## trigonal TiAgIrRu (No. 156)
PBEsol results
ρ: 12.52 g/cc
nearest-neighbor distance averaged over all atoms: 2.676 Å
lattice parameter along the a axis: 2.739 Å
c-axis length: 9.164 Å
mean distance between the titanium site and the 12 closest atoms: 2.776 Å

## hexagonal ZrHfN2 (No. 187)
PBEsol results
ρ: 10.65 g/cc
nearest-neighbor distance averaged over all atoms: 2.260 Å
lattice parameter along the a axis: 3.144 Å
c-axis length: 5.419 Å
mean distance between the zirconium site and the 6 closest atoms: 2.276 Å

## zinc-blende ZnSe (F-43m), +2.25% biaxial strain in the (001) plane
PBEsol results
ρ: 5.285 g/cc
nearest-neighbor distance averaged over all atoms: 2.453 Å
shortest center-to-vertex distance in the Se coordination polyhedron: 2.453 Å
distance from selenium to the furthest atom in its first coordination sphere: 2.453 Å
strain perpendicular to the (001) plane: -2.761 %
measured: unstrained ZnSe (F-43m): density 5.26 g/cm³ (theoretical density)

## cubic HgCd3Te4 (No. 215)
PBEsol results
ρ: 6.343 g/cc
nearest-neighbor distance averaged over all atoms: 2.813 Å
lattice parameter along the a axis: 6.499 Å
mean Cd–neighbor distance (4 nearest neighbors): 2.811 Å
mean Hg–neighbor distance (4 nearest neighbors): 2.821 Å